DFT results

DFT (r2SCAN) gives Mg3Sb2 (P-3m1) (-2.25% biaxial strain in the (0001) plane, other dimensions held) an average nearest-neighbor distance of 2.833 Å, a d_min(Sb–first shell) of 2.776 Å and a first-shell Sb bond distance (max.) of 3.057 Å.

DFT (PBEsol) predicts that the Fe-W compound Fe7W (Im-3m) ([110]–[001] shear strain: +1.5%) has an average nearest-neighbor distance of 2.453 Å, a d_min(W–first shell) of 2.453 Å and a first-shell W bond distance (max.) of 2.488 Å.

DFT (PBEsol) predicts that Ba1 Hf1 O6 Sn1 Sr1 (P4_2/mmc) ((001) in-plane biaxial strain of -4.5%, no out-of-plane cell relaxation) has an average nearest-neighbor distance of 2.140 Å, a d_min(Hf–first shell) of 1.965 Å and a first-shell Hf bond distance (max.) of 2.064 Å.

DFT (LDA) gives the Rb-Y-Al compound RbYAl8 (C2/m) (keeping the KYAl8 lattice) an average nearest-neighbor distance of 2.696 Å and an average Rb-site bond length (22 nearest neighbors) of 3.653 Å.